First-principles data

Q: What does HSE06+D3(BJ) give for BiAsSe (C2/m, no. 12)?
A: The calculated band gap is 0.00 eV.

Q: What does HSE06 hybrid DFT give for the barium gold selenide Ba2AuSe (Pmmn, no. 59)?
A: The calculated band gap is 0.00 eV.

Q: What does DFT (PBEsol) give for tetragonal scheelite bismuth vanadate(101) (14.0 Å slab)?
A: The calculated band gap is 2.28 eV.

Task: estimate the HISS result for the yttrium hafnium nitride Y2Hf2N3 (C2/m, no. 12).
Answer: calculated band gap 0.00 eV